DFT results

Calculations on CoIrCuSi [F$\bar{4}$3m, no. 216] with DFT-r2SCAN yield a heat of formation of -0.3 eV per atom.
Calculations on K$_{3}$VO$_{2}$S$_{2}$ [P2$_{1}$/c, no. 14] with DFT-r2SCAN yield a heat of formation of -1.9 eV per atom.
Calculations on TaPd$_{15}$Sn$_{4}$ [P4/mmm, no. 123] with DFT-r2SCAN yield a heat of formation of -0.5 eV per atom.
Calculations on Yb2SiS4 [P21/m] with DFT-r2SCAN yield a heat of formation of -1.7 eV per atom.